Compound, System, Functional, Remark, Ionization energy [eV]
SnBi2Se2Te2, sheet, r2SCAN, doubtful, 4.8
SnSSe, 2D form, RPBE+D3+SOC, doubtful, 6.1